Simulation summary

the gas-phase reaction SiH3(GeH3) → SiH2 + GeH4
functional: r2SCAN-D4//ωB97M-V
remark: the same calculation in ωB97M-V missed its lab check; the saddle lies below the separated products
activation enthalpy at 298 K (one step): 193.1 kJ/mol